Mo₅B₂As in I4/mcm, tetragonal by PBEsol+DMFT -> largest lasting magnetic moment of any d shell in the paramagnetic regime 0.122 μB, largest instantaneous d-shell moment m_inst 1.748 μB, mass enhancement m*/m 1.119
V₂Pt₃Pd in Cmmm, orthorhombic by PBEsol+DMFT -> largest lasting magnetic moment of any d shell in the paramagnetic regime 0.733 μB, largest instantaneous d-shell moment m_inst 2.007 μB, mass enhancement m*/m 1.530